DFT results

Compound	Symmetry	Theory	Electronic density of states near the Fermi level (within about 0.2 eV) [states/eV per atom]	Average electron speed at the Fermi level [10⁵ m/s]
tetragonal Pd2CuIn	P4/mmm	LDA	0.236	6.342